PW91 run on CrMo2N4Si (#187), superlattice period 1 + 1 (remark: doubtful: it includes the strain energy of another functional's geometry) finished: E_form = -0.40 eV atom⁻¹
DFT (PBE) run on intermetallic NbWMo6 (#47), superlattice period 2 + 2 finished: E_form = -0.05 eV atom⁻¹
revPBE run on magnesium metasilicate (#12) finished: E_form = -2.40 eV atom⁻¹; vs measured: MgSiO3 (enstatite, Pbca): formation enthalpy = -1548.9 kJ/mol, or -3.2107 eV/atom (298 K)
PBE+D3(BJ) run on CdAlGaS4 (cadmium aluminum gallium sulfide) (#3), superlattice period 2 + 2 (remark: doubtful: it includes the strain energy of another functional's geometry) finished: E_form = -0.91 eV atom⁻¹